CaIrPd (space group Imma), on the lattice of CaIrNi by HSE06 (remark: doubtful: the k-mesh, or the interpolation on it, may be too coarse) -> mean density of states in a window of roughly ±0.2 eV centred on EF 0.419 states/eV per atom